Simulation summary

the carbon–zinc neutral-atom pair in isolation (lowest electronic state found, relative to the separate atoms) was studied in scalar-relativistic Hartree-Fock (remark: not checked against measurements), where its interaction energy at a separation of 0.9 Å equals 44.91 eV, its interaction energy at a separation of 1 Å equals 29.46 eV, its interaction energy at a separation of 1.1 Å equals 19.63 eV, its interaction energy at a separation of 1.2 Å equals 12.63 eV, its interaction energy at a separation of 1.3 Å equals 7.749 eV and its interaction energy at a separation of 1.4 Å equals 4.445 eV.
Within scalar-relativistic LDA, the osmium–gold neutral-atom pair in isolation (lowest electronic state found, relative to the separate atoms) (remark: not checked against measurements; lacks spin-orbit coupling, which matters here) is found to have an interaction energy at a separation of 2 Å of -0.638 eV, an interaction energy at a separation of 2.2 Å of -2.475 eV and an interaction energy at a separation of 2.4 Å of -2.919 eV.
Within scalar-relativistic r²SCAN, the cobalt–osmium neutral-atom pair in isolation (lowest electronic state found, relative to the separate atoms) (remark: not checked against measurements; r2SCAN's free Co atom has a configuration that isn't the lowest in CCSD(T); lacks spin-orbit coupling, which matters here) is found to have an interaction energy at a separation of 1.6 Å of 2.744 eV, an interaction energy at a separation of 1.8 Å of -1.579 eV and an interaction energy at a separation of 2 Å of -2.794 eV.
the nitrogen–platinum neutral-atom pair in isolation (lowest electronic state found, relative to the separate atoms) was studied in scalar-relativistic r²SCAN (remark: not checked against measurements), where its interaction energy at a separation of 0.5 Å equals 831.7 eV, its interaction energy at a separation of 0.6 Å equals 456.7 eV and its interaction energy at a separation of 0.7 Å equals 252.5 eV.
Within scalar-relativistic PBE0, the cesium–lanthanum neutral-atom pair in isolation (lowest electronic state found, relative to the separate atoms) (remark: not checked against measurements) is found to have an interaction energy at a separation of 0.35 Å of 10875.8 eV, an interaction energy at a separation of 0.4 Å of 7493.6 eV, an interaction energy at a separation of 0.45 Å of 5348.7 eV, an interaction energy at a separation of 0.5 Å of 3819.9 eV, an interaction energy at a separation of 0.6 Å of 2090.2 eV and an interaction energy at a separation of 0.7 Å of 1273.8 eV.
Within scalar-relativistic Hartree-Fock, the nickel–gallium neutral-atom pair in isolation (lowest electronic state found, relative to the separate atoms) (remark: not checked against measurements) is found to have an interaction energy at a separation of 0.25 Å of 9038.0 eV, an interaction energy at a separation of 0.3 Å of 5882.9 eV, an interaction energy at a separation of 0.35 Å of 4012.9 eV, an interaction energy at a separation of 0.4 Å of 2691.4 eV, an interaction energy at a separation of 0.45 Å of 1856.9 eV and an interaction energy at a separation of 0.5 Å of 1322.9 eV.
the neon–calcium neutral-atom pair in isolation (lowest electronic state found, relative to the separate atoms) was studied in scalar-relativistic Hartree-Fock (remark: not checked against measurements), where its interaction energy at a separation of 1.5 Å equals 7.656 eV, its interaction energy at a separation of 1.6 Å equals 5.120 eV, its interaction energy at a separation of 1.8 Å equals 2.382 eV, its interaction energy at a separation of 2 Å equals 1.238 eV, its interaction energy at a separation of 2.2 Å equals 0.752 eV and its interaction energy at a separation of 2.4 Å equals 0.521 eV.
the chromium–rhodium neutral-atom pair in isolation (lowest electronic state found, relative to the separate atoms) was studied in scalar-relativistic PBE0 (remark: not checked against measurements), where its interaction energy at a separation of 0.6 Å equals 984.2 eV, its interaction energy at a separation of 0.7 Å equals 536.7 eV, its interaction energy at a separation of 0.8 Å equals 302.2 eV, its interaction energy at a separation of 0.9 Å equals 176.6 eV, its interaction energy at a separation of 1 Å equals 105.0 eV and its interaction energy at a separation of 1.1 Å equals 62.38 eV.
Within scalar-relativistic ωB97M-V, the sulfur–selenium neutral-atom pair in isolation (lowest electronic state found, relative to the separate atoms) (remark: not checked against measurements) is found to have an interaction energy at a separation of 0.2 Å of 10196.8 eV, an interaction energy at a separation of 0.25 Å of 6288.8 eV, an interaction energy at a separation of 0.3 Å of 4071.8 eV, an interaction energy at a separation of 0.35 Å of 2772.8 eV, an interaction energy at a separation of 0.4 Å of 1977.0 eV and an interaction energy at a separation of 0.45 Å of 1460.8 eV.
the potassium–strontium neutral-atom pair in isolation (lowest electronic state found, relative to the separate atoms) was studied in scalar-relativistic LDA (remark: not checked against measurements), where its interaction energy at a separation of 0.6 Å equals 763.4 eV, its interaction energy at a separation of 0.7 Å equals 481.0 eV, its interaction energy at a separation of 0.8 Å equals 315.0 eV, its interaction energy at a separation of 0.9 Å equals 208.5 eV, its interaction energy at a separation of 1 Å equals 139.6 eV and its interaction energy at a separation of 1.1 Å equals 96.23 eV.
an isolated pair of neutral Ne and Cs atoms (lowest electronic state found, relative to the separate atoms) was studied in scalar-relativistic MP2 (remark: not checked against measurements), where its interaction energy at a separation of 0.2 Å equals 9731.1 eV, its interaction energy at a separation of 0.25 Å equals 5998.3 eV, its interaction energy at a separation of 0.3 Å equals 3986.4 eV, its interaction energy at a separation of 0.4 Å equals 1980.2 eV, its interaction energy at a separation of 0.45 Å equals 1433.5 eV and its interaction energy at a separation of 0.5 Å equals 1061.8 eV.
Within scalar-relativistic ωB97M-V, the beryllium–ruthenium neutral-atom pair in isolation (lowest electronic state found, relative to the separate atoms) (remark: not checked against measurements) is found to have an interaction energy at a separation of 1.5 Å of 0.460 eV, an interaction energy at a separation of 1.6 Å of -0.714 eV and an interaction energy at a separation of 1.8 Å of -1.709 eV.
an isolated pair of neutral Be and Co atoms (lowest electronic state found, relative to the separate atoms) was studied in scalar-relativistic LDA (remark: not checked against measurements), where its interaction energy at a separation of 0.1 Å equals 7785.2 eV, its interaction energy at a separation of 0.125 Å equals 5442.0 eV, its interaction energy at a separation of 0.15 Å equals 3982.7 eV, its interaction energy at a separation of 0.2 Å equals 2298.9 eV, its interaction energy at a separation of 0.25 Å equals 1413.0 eV and its interaction energy at a separation of 0.3 Å equals 914.4 eV.
Within scalar-relativistic r²SCAN, the carbon–bismuth neutral-atom pair in isolation (lowest electronic state found, relative to the separate atoms) (remark: not checked against measurements) is found to have an interaction energy at a separation of 0.5 Å of 830.7 eV, an interaction energy at a separation of 0.6 Å of 471.9 eV and an interaction energy at a separation of 0.7 Å of 278.2 eV.
Within scalar-relativistic Hartree-Fock, the nitrogen–arsenic neutral-atom pair in isolation (lowest electronic state found, relative to the separate atoms) (remark: not checked against measurements) is found to have an interaction energy at a separation of 0.4 Å of 925.0 eV, an interaction energy at a separation of 0.45 Å of 658.8 eV, an interaction energy at a separation of 0.5 Å of 480.7 eV, an interaction energy at a separation of 0.6 Å of 273.1 eV, an interaction energy at a separation of 0.7 Å of 166.0 eV and an interaction energy at a separation of 0.8 Å of 104.2 eV.
an isolated pair of neutral Sc and Ir atoms (lowest electronic state found, relative to the separate atoms) was studied in scalar-relativistic ωB97M-V (remark: not checked against measurements; lacks spin-orbit coupling, which matters here), where its interaction energy at a separation of 1 Å equals 134.2 eV, its interaction energy at a separation of 1.1 Å equals 80.08 eV, its interaction energy at a separation of 1.2 Å equals 46.80 eV, its interaction energy at a separation of 1.3 Å equals 26.06 eV, its interaction energy at a separation of 1.4 Å equals 13.25 eV and its interaction energy at a separation of 1.5 Å equals 5.485 eV.
Within scalar-relativistic MP2, the calcium–titanium neutral-atom pair in isolation (lowest electronic state found, relative to the separate atoms) (remark: not checked against measurements) is found to have an interaction energy at a separation of 2.4 Å of 1.355 eV.
the beryllium–thallium neutral-atom pair in isolation (lowest electronic state found, relative to the separate atoms) was studied in scalar-relativistic ωB97M-V (remark: not checked against measurements; lacks spin-orbit coupling, which matters here), where its interaction energy at a separation of 2.2 Å equals -0.001 eV and its interaction energy at a separation of 2.4 Å equals -0.288 eV.
Within scalar-relativistic PBE0, the hydrogen–vanadium neutral-atom pair in isolation (lowest electronic state found, relative to the separate atoms) (remark: not checked against measurements) is found to have an interaction energy at a separation of 0.6 Å of 37.30 eV, an interaction energy at a separation of 0.7 Å of 21.88 eV, an interaction energy at a separation of 0.8 Å of 12.98 eV, an interaction energy at a separation of 0.9 Å of 7.425 eV, an interaction energy at a separation of 1 Å of 3.790 eV and an interaction energy at a separation of 1.1 Å of 1.362 eV.
the Mo–Mo pair (neutral atoms, isolated) (lowest electronic state found, relative to the separate atoms) was studied in scalar-relativistic Hartree-Fock (remark: not checked against measurements), where its interaction energy at a separation of 0.3 Å equals 10545.2 eV, its interaction energy at a separation of 0.35 Å equals 7175.7 eV, its interaction energy at a separation of 0.4 Å equals 5098.9 eV, its interaction energy at a separation of 0.45 Å equals 3572.7 eV, its interaction energy at a separation of 0.5 Å equals 2573.0 eV and its interaction energy at a separation of 0.6 Å equals 1450.1 eV.
the copper–rhenium neutral-atom pair in isolation (lowest electronic state found, relative to the separate atoms) was studied in scalar-relativistic LDA (remark: not checked against measurements), where its interaction energy at a separation of 0.35 Å equals 7655.7 eV, its interaction energy at a separation of 0.4 Å equals 5159.9 eV, its interaction energy at a separation of 0.45 Å equals 3604.8 eV, its interaction energy at a separation of 0.5 Å equals 2586.0 eV, its interaction energy at a separation of 0.6 Å equals 1374.5 eV and its interaction energy at a separation of 0.7 Å equals 741.3 eV.
Within scalar-relativistic ωB97M-V, the silicon–molybdenum neutral-atom pair in isolation (lowest electronic state found, relative to the separate atoms) (remark: not checked against measurements) is found to have an interaction energy at a separation of 0.2 Å of 10746.1 eV, an interaction energy at a separation of 0.25 Å of 6584.4 eV, an interaction energy at a separation of 0.3 Å of 4300.8 eV, an interaction energy at a separation of 0.35 Å of 2974.7 eV, an interaction energy at a separation of 0.4 Å of 2144.5 eV and an interaction energy at a separation of 0.45 Å of 1552.5 eV.
the nitrogen–rubidium neutral-atom pair in isolation (lowest electronic state found, relative to the separate atoms) was studied in scalar-relativistic ωB97M-V (remark: not checked against measurements), where its interaction energy at a separation of 1 Å equals 43.06 eV, its interaction energy at a separation of 1.1 Å equals 25.67 eV, its interaction energy at a separation of 1.2 Å equals 15.50 eV, its interaction energy at a separation of 1.3 Å equals 9.545 eV, its interaction energy at a separation of 1.4 Å equals 6.019 eV and its interaction energy at a separation of 1.5 Å equals 3.878 eV.
Within scalar-relativistic CCSD(T), the indium–antimony neutral-atom pair in isolation (lowest electronic state found, relative to the separate atoms) (remark: not checked against measurements) is found to have an interaction energy at a separation of 1 Å of 290.6 eV, an interaction energy at a separation of 1.1 Å of 184.0 eV, an interaction energy at a separation of 1.2 Å of 117.1 eV, an interaction energy at a separation of 1.3 Å of 75.25 eV, an interaction energy at a separation of 1.4 Å of 48.77 eV and an interaction energy at a separation of 1.5 Å of 31.76 eV.